First-principles data

r²SCAN run on InGaZnO4 quenched into the amorphous state at 270 K ps⁻¹, Ga atom (with a share of the trapped electrons; neighbours O at 1.86, 1.91 and 2.17 Å; nearest metal Ga at 2.53 Å; 2.53 Å from the defect) at interstitial H (charge -1; as a hydroxyl; nearest metals Zn at 2.4 Å, Zn at 2.5 Å, Ga at 2.5 Å, Zn at 2.9 Å and Zn at 3.1 Å) (remark: a learned potential made the glass; metals trap two of the electrons, and in HSE06 such forms are almost never as stable as charge +1) finished: excess s-electron population in the atomic sphere over that of the same atom in the absence of the defect = 0.17